MgCrIn4Se8 in R3m
functional: HSE06
remark: doubtful: it includes the strain energy of another functional's geometry
E_f: -0.7 eV/atom

orthorhombic ZrPt2 in #71
functional: AM05
remark: doubtful: it includes the strain energy of another functional's geometry
E_f: -1.0 eV/atom

cubic ZnPd2Ag in #225
functional: PET-OMat-S (machine-learned potential)
E_f: -0.3 eV/atom

orthorhombic Fe6Co2Pt3Ni in #38
functional: PBEsol
E_f: -0.1 eV/atom

HfPt2S6 in C2/m
functional: HSE06+D3(BJ)
remark: doubtful: it includes the strain energy of another functional's geometry
E_f: -0.9 eV/atom

monoclinic Bi5GeS5 in #12
functional: PBEsol
E_f: -0.2 eV/atom

orthorhombic SnGe2SeTe2 in #71
functional: TM
remark: doubtful: it includes the strain energy of another functional's geometry
E_f: -0.2 eV/atom

trigonal RbMnVF6 in #149
functional: PBEsol
E_f: -2.6 eV/atom

orthorhombic Zr6FeCd5 in #71
functional: PBEsol
E_f: -0.1 eV/atom

NiPt4Al5 in P3m1
functional: r2SCAN
E_f: -0.5 eV/atom

hexagonal Y2PbC in #194
functional: SevenNet-l3i5 (machine-learned potential)
E_f: -0.6 eV/atom

VMo2 in I4/mmm
functional: HSE06
remark: doubtful: it includes the strain energy of another functional's geometry
E_f: -0.1 eV/atom

CoPd2Sb8 in P-1
functional: HSE06
remark: doubtful: it includes the strain energy of another functional's geometry
E_f: -0.1 eV/atom

monoclinic K2AcBiTe4 in #10
functional: HSE06
E_f: -1.2 eV/atom

Ba3Pb4 in Immm
functional: MACE-MPA-0 (machine-learned potential)
E_f: -0.5 eV/atom

tetragonal TiNbCo2Cu in #136
functional: r2SCAN
E_f: -0.1 eV/atom

monoclinic NbTe3 in #11
functional: MACE-MPA-0 (machine-learned potential)
remark: doubtful: it includes the strain energy of another functional's geometry
E_f: -0.3 eV/atom

rhombohedral La4In3 in #148
functional: r2SCAN
E_f: -0.6 eV/atom

orthorhombic ordered Ge0.375Si0.625 in #42
functional: LDA
remark: doubtful: it includes the strain energy of another functional's geometry
E_f: 0.0 eV/atom

tetragonal TaVNi12Ga2 in #139
functional: MACE-MPA-0 (machine-learned potential)
E_f: -0.3 eV/atom

orthorhombic AgCu4CoSn2 in #25
functional: r2SCAN
E_f: 0.1 eV/atom

rhombohedral Sr8Ir4CoCu3 in #160
functional: r2SCAN
remark: doubtful
E_f: -0.2 eV/atom

Sn5S3SeTe in R3m
functional: PBEsol
E_f: -0.4 eV/atom

tetragonal La2FeO4 in #139
functional: RPA@r²SCAN
remark: doubtful: it includes the strain energy of another functional's geometry
E_f: -2.9 eV/atom

cubic LaMn2 in #227
functional: mBEEF
remark: not the ground state
E_f: 0.2 eV/atom

Pb3HfMn2O9 in P-3m1
functional: r2SCAN
E_f: -2.1 eV/atom

Hf4Ir3Au in Pm
functional: r²SCAN+rVV10
remark: doubtful: it includes the strain energy of another functional's geometry
E_f: -0.9 eV/atom

Sr2Cu2SnGe3 in Amm2
functional: optB88-vdW
E_f: -0.4 eV/atom

cubic ordered Ba0.5Sr0.5HfO3 in #225
functional: HSE06
E_f: -3.4 eV/atom

WSeTe in C2/m, C2/m order with 55% unlike pairs
functional: PET-OMAD-S+D3(BJ) (machine-learned potential)
E_f: -0.3 eV/atom

rhombohedral Ga3Sb2 in #166
functional: MACE-MPA-0 (machine-learned potential)
E_f: 0.0 eV/atom

tetragonal Cs2TiCl4IBr in #107
functional: HSE06
remark: doubtful: it includes the strain energy of another functional's geometry
E_f: -1.8 eV/atom